According to r2SCAN and r2SCAN+rVV10, orthorhombic BiAsS₃ (Pnma) (remark: has imaginary modes) has a high-frequency dielectric constant of 10.8, an optical refractive index of 3.28, a double refraction of 0.052, a sub-bandgap reflectance of 0.284, a high-frequency polarizability α_∞ of 22.6 Å³ per formula unit and a wavenumber of the highest-lying longitudinal polar phonon of 371 1/cm.

According to r2SCAN meta-GGA, beta-HfF₄ has a high-frequency dielectric constant of 2.61, an ionic dielectric constant of 8.21, an optical refractive index of 1.61, a double refraction of 0.051, a sub-bandgap reflectance of 0.055 and a high-frequency polarizability α_∞ of 5.01 Å³ per formula unit. In the lab, it shows a size of the birefringence of 0.04 (at 589 nm).

According to HSE06 hybrid DFT, triclinic C₆H₁₂CaO₁₄P₂ (P1̄) has a high-frequency dielectric constant of 2.44, an optical refractive index of 1.56, a double refraction of 0.180, a sub-bandgap reflectance of 0.048 and a high-frequency polarizability α_∞ of 26.1 Å³ per formula unit.

At the HSE06 hybrid DFT level, tetragonal Na₅Er₄Si₄O₁₆F (I4̄) shows a high-frequency dielectric constant of 2.87, an optical refractive index of 1.69, a double refraction of 0.012, a sub-bandgap reflectance of 0.066 and a high-frequency polarizability α_∞ of 32.3 Å³ per formula unit.

At the HSE06 hybrid DFT level, trigonal Li₂CeP₂ (P3̄m1) shows a high-frequency dielectric constant of 10.4, an optical refractive index of 3.23, a double refraction of 0.654, a sub-bandgap reflectance of 0.278 and a high-frequency polarizability α_∞ of 18.0 Å³ per formula unit.

According to HSE06 hybrid DFT, TiP2S6 (Fdd2) has a high-frequency dielectric constant of 5.34, an optical refractive index of 2.31, a double refraction of 0.495, a sub-bandgap reflectance of 0.157 and a high-frequency polarizability α_∞ of 31.6 Å³ per formula unit.

At the r2SCAN meta-GGA level, hexagonal Mg₂ZnBN₃ (P6₃/mmc) shows a high-frequency dielectric constant of 4.40, an ionic dielectric constant of 3.98, an optical refractive index of 2.10, a double refraction of 0.027, a sub-bandgap reflectance of 0.126 and a high-frequency polarizability α_∞ of 10.7 Å³ per formula unit.

According to HSE06 hybrid DFT, tetragonal NiPd₃S₄ (P4₂/m) has a high-frequency dielectric constant of 12.7, an optical refractive index of 3.56, a double refraction of 0.051, a sub-bandgap reflectance of 0.315 and a high-frequency polarizability α_∞ of 25.4 Å³ per formula unit.

At the r2SCAN+U and HSE06 level, triclinic K₂Co(H₂P₂O₇)₂·2H₂O (P1̄) shows a high-frequency dielectric constant of 2.27, an ionic dielectric constant of 3.22, an optical refractive index of 1.51, a double refraction of 0.036, a sub-bandgap reflectance of 0.041 and a high-frequency polarizability α_∞ of 25.3 Å³ per formula unit.

At the r2SCAN and r2SCAN+rVV10 level, tetragonal RbCaSb (P4/nmm) shows a high-frequency dielectric constant of 5.41, an ionic dielectric constant of 4.74, an optical refractive index of 2.33, a double refraction of 0.149, a sub-bandgap reflectance of 0.159 and a high-frequency polarizability α_∞ of 17.2 Å³ per formula unit.

At the HSE06 hybrid DFT level, trigonal MgZnSeS (P3m1) shows a high-frequency dielectric constant of 4.77, an optical refractive index of 2.18, a double refraction of 0.036, a sub-bandgap reflectance of 0.138 and a high-frequency polarizability α_∞ of 12.1 Å³ per formula unit.

According to HSE06 hybrid DFT, Gd₂Ti₂O₇ pyrochlore has a high-frequency dielectric constant of 4.98, an optical refractive index of 2.23, a double refraction of 0.000, a sub-bandgap reflectance of 0.145 and a high-frequency polarizability α_∞ of 17.9 Å³ per formula unit. As measured, Gd2Ti2O7 (Fd-3m) has a refractive index of 2.34 (film, approximate).

At the HSE06 hybrid DFT level, orthorhombic K₂SO₄ (Pnma) shows a high-frequency dielectric constant of 2.24, an optical refractive index of 1.50, a double refraction of 0.006, a sub-bandgap reflectance of 0.039 and a high-frequency polarizability α_∞ of 7.48 Å³ per formula unit. Experimentally, it has a refractive index of 1.495 (at 589 nm) and a size of the birefringence of 0.004.

At the r2SCAN meta-GGA level, monoclinic Ag₃PtF₇ (Cm) shows a high-frequency dielectric constant of 3.66, an ionic dielectric constant of 5.09, an optical refractive index of 1.91, a double refraction of 0.095, a sub-bandgap reflectance of 0.098 and a high-frequency polarizability α_∞ of 17.8 Å³ per formula unit.

According to HSE06 hybrid DFT, Cu2GeS3 (Cmc21) has a high-frequency dielectric constant of 7.75, an optical refractive index of 2.78, a double refraction of 0.119, a sub-bandgap reflectance of 0.222 and a high-frequency polarizability α_∞ of 18.1 Å³ per formula unit.

According to r2SCAN meta-GGA, rhombohedral CsZr₂(AsO₄)₃ (R3̄c) has a high-frequency dielectric constant of 3.12, an ionic dielectric constant of 7.31, an optical refractive index of 1.77, a double refraction of 0.049, a sub-bandgap reflectance of 0.077 and a high-frequency polarizability α_∞ of 29.4 Å³ per formula unit.

According to HSE06 hybrid DFT, monoclinic CaLaFeMoO₆ (Pc) has a high-frequency dielectric constant of 6.64, an optical refractive index of 2.58, a double refraction of 0.163, a sub-bandgap reflectance of 0.194 and a high-frequency polarizability α_∞ of 19.0 Å³ per formula unit.

At the HSE06 hybrid DFT level, zinc-blende GaP shows a high-frequency dielectric constant of 8.88, an optical refractive index of 2.98, a double refraction of 0.000, a sub-bandgap reflectance of 0.247 and a high-frequency polarizability α_∞ of 7.00 Å³ per formula unit. As measured, it has an electronic permittivity of 9.1 (optical dielectric constant) and a refractive index of 3.31.

At the r2SCAN meta-GGA level, Bi12RuO20 (I23) (remark: has imaginary modes) shows a high-frequency dielectric constant of 6.44, an optical refractive index of 2.54, a double refraction of 0.000, a sub-bandgap reflectance of 0.189, a high-frequency polarizability α_∞ of 82.5 Å³ per formula unit and a wavenumber of the highest-lying longitudinal polar phonon of 620 1/cm.

According to HSE06 hybrid DFT, trigonal AgZnCrF₆ (P3̄1c) has a high-frequency dielectric constant of 2.36, an optical refractive index of 1.54, a double refraction of 0.045, a sub-bandgap reflectance of 0.045 and a high-frequency polarizability α_∞ of 9.19 Å³ per formula unit.

At the HSE06 hybrid DFT level, orthorhombic CsCN₇ (P2₁2₁2₁) shows a high-frequency dielectric constant of 2.51, an optical refractive index of 1.59, a double refraction of 0.096, a sub-bandgap reflectance of 0.051 and a high-frequency polarizability α_∞ of 11.7 Å³ per formula unit.

At the r2SCAN+U and HSE06 level, trigonal MnInGaF₆ (P312) shows a high-frequency dielectric constant of 2.43, an ionic dielectric constant of 9.70, an optical refractive index of 1.56, a double refraction of 0.001, a sub-bandgap reflectance of 0.048 and a high-frequency polarizability α_∞ of 11.5 Å³ per formula unit.

According to HSE06 hybrid DFT, tetragonal CrF₃ (P4/mbm) has a high-frequency dielectric constant of 2.40, an optical refractive index of 1.55, a double refraction of 0.002, a sub-bandgap reflectance of 0.046 and a high-frequency polarizability α_∞ of 3.98 Å³ per formula unit. When CrF3 (R-3c) is measured, the refractive index is 1.568 (at 589 nm, middle principal value).

At the HSE06 hybrid DFT level, Ba2CdWO6 (C2/m) shows a high-frequency dielectric constant of 4.23, an optical refractive index of 2.06, a double refraction of 0.007, a sub-bandgap reflectance of 0.119 and a high-frequency polarizability α_∞ of 18.1 Å³ per formula unit.